Calculated properties

formula	space group	case	method	remark	result
MgGeSbAs	C2	-	PBEsol0	-	calculated E_gap 1.46 eV
ordered FeCo₂Si₁.₅Ge₀.₅	Pmm2	+2% strain applied along the [001] axis	vdW-DF-cx	-	magnetic moment per atom 0.44 μB/atom
HfZrO4	Cmmm	+0.75% shear strain between [100] and [001]	DFT-HSE06	doubtful	conduction-band effective mass 0.84 m₀
TiAg	Pm-3m	-	DFT-HSE06	-	density of states within about 0.2 eV of the Fermi energy 0.555 states/eV per atom; spin polarization ratio near the Fermi energy -1.25 %; largest local spin magnetic moment μ_spin 1.106 μ_B; total-energy difference E − E_P4/mmm -107.1 meV/atom
PdGaSn	R3m	-	DFT (LDA)	-	calculated E_gap 0.00 eV
Nb₄Au	Fmmm	-	BEEF-vdW	-	calculated E_gap 0.00 eV
Cs₂RbCuF₆	Fm3̄m	-	DFT-HSE06	-	largest local spin magnetic moment μ_spin 1.212 μ_B
Cs₂LiNF₆	Fm3̄m	-	GW (G0W0@PBEsol)	-	calculated E_gap 5.11 eV
C₁₆H₁₁BrO	P2₁/c	under an applied pressure of 1.5 GPa	DFT (LDA)	-	directionally averaged hole effective mass (harmonic mean) 3.371 m₀
LaMnAl₆	P4/mmm	ferromagnetic (100) sheets with alternating magnetization	DFT-HSE06	-	calculated E_gap 0.00 eV
C₄H₃OsO₄P	Cc	-	r2SCAN+D3(BJ)	-	mean atomic volume 14.2 Å^3/atom
ferroelectric LiTaO₃	-	+1% strain applied along the [11̄00] axis	DFT-PBEsol	doubtful	directionally averaged hole effective mass (harmonic mean) 2.213 m₀
Ni₂GaSnAl	P2/m	-	mBEEF	doubtful: it includes the strain energy of another functional's geometry	enthalpy of formation -0.46 eV per atom
Pb₄GaTaO₈	Cmmm	under an applied pressure of 6 GPa	DFT-PBEsol	-	mean atomic volume 13.6 Å^3/atom
V₄W₃	I4/mmm	[110]–[001] shear strain: +1.2%	DFT-r2SCAN	-	nearest-neighbor distance averaged over all atoms 2.627 angstrom; shortest W–neighbor distance in the first coordination shell 2.615 angstrom; longest W bond length in the first coordination shell 3.134 angstrom
Cd₆LaSc	P4/mmm	-	PET-OMAD-S (machine-learned potential)	-	mean atomic volume 22.5 Å^3/atom